According to r²SCAN+rVV10, HBr on Cl-functionalized α-cristobalite SiO2(101) (4.9 Cl per nm²) (non-dissociative adsorption, θ = 0.61 nm⁻²) has a net Bader charge of the adsorbate of 0.00 e and a VL shift upon adsorption of -0.01 eV.